DFT results

## oxalic-acid wet-etch step cleaving the Ga-N bond of Ga(OH)2(H2O)-NHGa(OH)2(H2O), a cluster representing GaN, in water, 3 additional explicit waters, etchant concentration 1 mol/L, via initial coordination of the entering group to the metal
PBE0-D3(BJ)/SMD//B3LYP-D4 results
remark: this method missed its lab check; rough, as its top isn't a saddle; the metal has fewer neighbors than in many solids, so may react far more easily than its film; the metal may hold too few waters; ωB97M-V's barriers on metals are below measured ones; forms with a further bridge, which can be much lower, were left out
per-bond log10 TST rate (rate in s⁻¹) for 1 M etchant at T = 25 °C: -0.6

## the aqueous cleavage of the W-O bond of WO2(OH)-OWO2OH (a cluster model of WO3) by Cl⁻, 3 further explicit waters, etchant at 1 mol/L, a path on which the metal first binds the new group
ωB97M-V/C-PCM//B3LYP-D4 results
remark: this method missed its lab check; the change with temperature is unreliable; rough, as its top isn't a saddle; the metal has fewer neighbors than in many solids, so may react far more easily than its film; the metal may hold too few waters; ωB97M-V's barriers on metals are below measured ones; forms with a further bridge, which can be much lower, were left out
per-bond log10 TST rate (rate in s⁻¹) for 1 M etchant at T = 80 °C: 4.5

## Si-O bond breaking by H2O in the water-solvated Si(OSiH3)(OH)2-OSiH3 cluster model of SiO2, 2 additional explicit water molecules, pure water, associative mechanism
r2SCAN-D4/SMD//B3LYP-D4 results
remark: this method missed its lab check; the change with temperature is unreliable
base-10 logarithm of the per-bond Eyring rate (s⁻¹) in neat water at 80 °C: 0.0
base-10 logarithm of the per-bond Eyring rate (s⁻¹) in neat water at 160 °C: 0.5

## wet-etch reaction in which liquid water breaks the Ge-Ge bond of germanium modeled as a Ge(GeH3)(OH)2-GeH3 cluster, 1 additional explicit water molecule(s), neat water, direct mechanism without adduct
r2SCAN-D4/SMD//B3LYP-D4 results
remark: this method missed its lab check; the change with temperature is unreliable; ωB97M-V's barriers for Ge and SiGe are far above those from measured etch rates
base-10 logarithm of the per-bond Eyring rate (s⁻¹) in neat water at 80 °C: -9.9
base-10 logarithm of the per-bond Eyring rate (s⁻¹) in neat water at 160 °C: -6.9

## Si-Ge bond breaking by H2O in the water-solvated Si(GeH3)(OH)2-GeH3 cluster model of SiGe, 3 additional explicit water molecules, pure water, associative mechanism
r2SCAN-D4/SMD//B3LYP-D4 results
remark: this method missed its lab check; the change with temperature is unreliable; ωB97M-V's barriers for Ge and SiGe are far above those from measured etch rates
base-10 logarithm of the per-bond Eyring rate (s⁻¹) in neat water at 80 °C: 2.5
base-10 logarithm of the per-bond Eyring rate (s⁻¹) in neat water at 160 °C: 2.9

## Si-O hydrolysis step in acidic wet etching of SiO2 (modeled by the Si(OH)2F-OSi(OH)3 cluster) with aqueous H3O⁺, 1 further explicit water, etchant at 1 mol/L, associative path
PBE0-D3(BJ)/SMD//B3LYP-D4 results
remark: this method missed its lab check; the change with temperature is unreliable; with so few waters the barrier may be far off
per-bond log10 TST rate (rate in s⁻¹) for 1 M etchant at T = 80 °C: -2.1
per-bond log10 TST rate (rate in s⁻¹) for 1 M etchant at T = 160 °C: -1.1

## Si-O hydrolysis of SiF3-OTi(OH)3 (Ti silicate cluster) aided by H3PO4(aq), extra explicit waters: 3, etchant: 1 M, mechanism: associative
PBE0-D3(BJ)/SMD//B3LYP-D4 results
remark: this method missed its lab check; the change with temperature is unreliable; the metal has fewer neighbors than in many solids, so may react far more easily than its film; the metal may hold too few waters; forms with a further bridge, which can be much lower, were left out
per-bond log10 TST rate (rate in s⁻¹) for 1 M etchant at T = 80 °C: 3.1
per-bond log10 TST rate (rate in s⁻¹) for 1 M etchant at T = 160 °C: 2.5

## aqueous cleavage of the In-O bond of In(OH)2(H2O)-OSn(OH)3 (a cluster model of an oxide of In, Ga, Zn or Sn, such as IGZO or ITO) by HF with H3O⁺, 3 extra explicit H2O, [preassociated etchant] = 1 M, via initial coordination of the entering group to the metal
PBE0-D3(BJ)/SMD//B3LYP-D4 results
remark: this method missed its lab check; the change with temperature is unreliable; the metal has fewer neighbors than in many solids, so may react far more easily than its film; the metal may hold too few waters; ωB97M-V's barriers on metals are below measured ones; forms with a further bridge, which can be much lower, were left out
log10 of the per-bond transition state theory rate in s⁻¹ at 80 °C with 1 M preformed etchant complex: 5.5

## wet-etch reaction in which aqueous NH2O⁻ breaks the Si-Si bond of silicon modeled as a SiH(OH)2-SiH3 cluster, extra explicit waters: 3, etchant: 1 M, mechanism: associative
ωB97M-V/C-PCM//B3LYP-D4 results
remark: this method missed its lab check; the change with temperature is unreliable
per-bond log10 TST rate (rate in s⁻¹) for 1 M etchant at T = 80 °C: 7.2

## Ge-H bond breaking of GeH2(SiH3)-H, modeling SiGe, by water with the help of NH3 in aqueous medium, 3 additional explicit water molecules, 1 M etchant, direct pathway without adduct formation
LC-ωPBE-D3(BJ)/SMD//B3LYP-D4 results
remark: this method missed its lab check; the change with temperature is unreliable; ωB97M-V's barriers for Ge and SiGe are far above those from measured etch rates
per-bond log10 TST rate (rate in s⁻¹) for 1 M etchant at T = 80 °C: -9.9

## NH2O⁻-induced Si–Si bond breaking in water at a SiF2-Si edge position of the H-passivated Si10 cage mimicking Si(100), extra explicit waters: 3, etchant: 1 M, mechanism: associative
PBE0-D3(BJ)/SMD//B3LYP-D4 results
remark: this method missed its lab check; the change with temperature is unreliable
per-bond log10 TST rate (rate in s⁻¹) for 1 M etchant at T = 80 °C: 6.2

## the aqueous cleavage of the Si-H bond of Si(OH)-H on an edge of a ten-atom cage cut from silicon and capped with H, as on a (100) face (a cluster model of silicon) by F⁻ with NH4⁺, 3 further explicit waters, etchant at 1 mol/L, its parts already together, associative path
ωB97M-V/C-PCM//B3LYP-D4 results
remark: this method missed its lab check; the change with temperature is unreliable
log10 of the per-bond transition state theory rate in s⁻¹ at 80 °C with 1 M preformed etchant complex: 0.4